Calculated properties

Cu3ScO6 [Cmmm] / r2SCAN / mean on site force constant (Cu) 326 N/m / mean on site force constant (Sc) 168 N/m / mean on site force constant (O) 213 N/m
Ga4BiAs3 [Amm2] / r²SCAN+rVV10 / mean on site force constant (Ga) 139 N/m / mean on site force constant (Bi) 178 N/m / mean on site force constant (As) 160 N/m
La6TaO12 [R-3] / r2SCAN / mean on site force constant (La) 146 N/m / mean on site force constant (Ta) 306 N/m / mean on site force constant (O) 122 N/m
barium carbonate (BaCO3) [R3m] / r2SCAN / mean on site force constant (Ba) 101 N/m / mean on site force constant (C) 878 N/m / mean on site force constant (O) 368 N/m